DFT results

According to r2SCAN+rVV10, a C atom (in C2H5; bonded to 3 H and C) of reacted AlEt3 (split into C4H10Al (on Cu and O) and C2H5O (with O from the slab, with no bond to the surface)) on bare Cu2O(111) (coverage 0.81 per nm²) (remark: another termination may be more stable; the surface is metastable, as it has a lower form; other products may be lower) has a C-H bond length (min) of 1.09 Å, a maximum C–H bond length of 1.10 Å, a r(C-C) of 1.51 Å and a z − z(top heavy atom of the adsorbate-free surface) of 2.2 Å.
At the r2SCAN+rVV10 level, a C atom (bonded to 3 H and Al; C-Al 1.95 Å) of intact adsorbed AlMe3 on bare monoclinic HfO2(001) (coverage 0.95 per nm²) (remark: the surface is metastable, as it has a lower form; at best metastable, as a reacted form is lower) shows a C-H bond length (min) of 1.09 Å, a maximum C–H bond length of 1.10 Å and a z − z(top heavy atom of the adsorbate-free surface) of 3.0 Å.